Calculated properties

LiCdAlTe3 (Cm, #8)
functional: SCAN
remark: doubtful: it includes the strain energy of another functional's geometry
formation energy: -0.7 eV per atom

Na3UO4 (I4/mmm, #139)
functional: HSE06
theoretical energy band gap: 3.5 eV